Computed values

Compound, Symmetry, Functional, μ_Cu [μB], μ_Ru [μB]
CuRu₃O₁₂, "R3c, rhombohedral", r²SCAN+U, -0.12, 0.15